DFT results

CsAgS (space group P63/mmc)
functional: PBEsol
computed smallest direct gap: 0.488 eV

YHSSe (space group P21/m)
functional: mTASK
mean electron mass: 1.36 m_e

BaScF5 (space group P4/mmm), in the BaYF5 lattice
functional: B1WC
computed band gap: 6.4 eV

ordered Cs0.5Li0.5I (space group P4/nmm)
functional: PBEsol
hole mass (harmonic mean over directions): 0.608 m_e
shear modulus (Hill average): 3.74 GPa
Young's modulus (Hill average): 10.21 GPa
elastic constant C11: 18.99 GPa
elastic constant C12: 18.53 GPa

BaMgO2 (space group P3121)
functional: MACE-MPA-0 (machine-learned potential)
energy of formation: -2.7 eV/atom

RbLiTeF6 (space group P312)
functional: HISS
mean electron mass: 1.14 m_e

ordered Hg0.2Zn0.8S0.6Se0.4 (space group R3m)
functional: PBEsol
energy of formation: -0.6 eV/atom

Hg7S6Se (space group R3m)
functional: PET-OMAD-S+D3(BJ) (machine-learned potential)
shear modulus (Hill average): 12.11 GPa
Young's modulus (Hill average): 34.13 GPa
elastic constant C11: 84.13 GPa
elastic constant C12: 53.35 GPa
elastic constant C13: 48.77 GPa
elastic constant C33: 89.45 GPa